Calculated properties

a free-standing (001) film of 6 cation layers cut from monoclinic (P21/c) Hf0.5Zr0.5O2, Hf and Zr in alternate planes, 2×1 cell, bare, doped with 2 Y for Hf and 1 O vacancy per 53 Å² cell, dopants in the second cation layer at the face with the lower vacuum level before doping
functional: r2SCAN+rVV10
remark: not checked against measurements
average effective coordination number of Y: 5.85
average Y–ligand distance in the first coordination shell: 2.234 angstrom
mean net atomic charge of Y from Bader analysis: 2.22 e
minimum Y–Y separation: 3.57 angstrom
min. V_O–Y spacing: 2.00 angstrom
mean Δ(bond vector) far from dopants: 0.06 angstrom